V2AlC (R3m), (11-20) surface, 5.8 Å film
functional: GGA-PBEsol
N(E) within ~0.2 eV of EF: 0.589 states/eV per atom

rhombohedral Mg2ScSbO6 (R3, #146), neutral native Sc interstitial, supercell size: 40 atoms, reference: pure elements
functional: SCAN
remark: doubtful: it includes the strain energy of another functional's geometry
energy of formation: 0.86 eV

rhombohedral Pt2Ni3 (R-3m, #166), Au at the Pt position, 12.5% Au substitution
functional: GGA-PBEsol
N(E) within ~0.4 eV of EF: 1.456 states/eV per atom
spin polarisation of the electronic states near the Fermi level: -54.23 %
cell spin magnetic moment: 9.429 μB
highest spin moment of any atom: 0.758 μB

tetragonal Mg2Sc2Au2AgZn (P-4m2, #115), neutral Mg monovacancy, periodic cell with 32 atoms
functional: HSE
N(E) within ~0.4 eV of EF: 0.451 states/eV per atom